Simulation summary

According to DFT (r2SCAN), a body-centered cubic Ag$_{3}$PO$_{4}$(110) slab (remark: may be polar) has a γ$_{surf}$ of 0.65 J m-2.
According to DFT (r2SCAN), Fe7 Rh6 (R-3) (remark: the magnetic order is undecided) has a total magnetic moment per atom of 2.24 μB per atom.
At the RPBE level, a Co5 Pt4(001) slab (Cmcm) (slab: large) shows an E$_{ads}$(O) from RPBE of 1.64 eV.
According to DFT (r2SCAN), Cd3 Ga2 O12 Te2 (I4$_{1}$/acd) has a total magnetic moment per atom of 0.00 μB per atom.
According to r2SCAN+rVV10, S1 Se1 Zr1 (P3m1) has a total magnetic moment per atom of 0.00 μB per atom.
According to DFT (PBEsol), C25 Hf21 Sc6 (R-3m) has a formation energy from the elements of -0.84 eV/atom.
According to DFT (r2SCAN), Mo3 Nb4 O14 Rb4 (P-6) has a total magnetic moment per atom of 0.00 μB per atom.
At the DFT (r2SCAN) level, Nd2 O5 Re1 (I4/m) shows a ρ$_{calc}$ of 8.00 g/cm³ and an energy above the convex hull of competing phases of -36 meV/atom.